r²SCAN+rVV10 predicts that Ba4SbAsO (I4mm) has a size of the As NMR quadrupolar coupling CQ of 25.8 MHz, a position of the highest-frequency peak in the arsenic NQR spectrum of 12.9 MHz, a Vzz at the O nucleus of 2.52 ×10²¹ V/m², a (Vxx − Vyy)/Vzz at the O site of 0.00, a size of the O NMR quadrupolar coupling CQ of 1.56 MHz and a position of the highest-frequency peak in the oxygen NQR spectrum of 0.467 MHz.